Calculated properties

Task: estimate the DFT-HSE06 result for a nearest-neighbor Si_{Hf}–Si_{Hf} pair in o-HfO₂ (No. 29) (charge -1, spin 1/2, about C1 symmetry, nucleus: O with 3 Hf at 2.05 to 2.19 Å, 2.74 Å from the atom with the most spin) (remark: this charge is never the stable one; the electron may be partly the host's own).
Answer: oxygen-17 hyperfine interaction tensor eigenvalue closest to zero -16.3 MHz, intermediate-magnitude principal value of the ¹⁷O hyperfine tensor -16.4 MHz, largest-magnitude principal value of the ¹⁷O hyperfine tensor -26.1 MHz and core contribution to the ¹⁷O Fermi contact term 2.08 MHz

Task: estimate the DFT-HSE06 result for a nearest-neighbor F_{O}–Mg_{Al} pair in α-Al₂O₃ (No. 167) (charge -1, spin 1/2, about C1 symmetry, nucleus: O with 4 Al at 1.82 to 2.04 Å, 2.04 Å from the atom with the most spin) (remark: this charge is never the stable one).
Answer: oxygen-17 hyperfine interaction tensor eigenvalue closest to zero -155 MHz, intermediate-magnitude principal value of the ¹⁷O hyperfine tensor -155 MHz, largest-magnitude principal value of the ¹⁷O hyperfine tensor -184 MHz and core contribution to the ¹⁷O Fermi contact term 5.01 MHz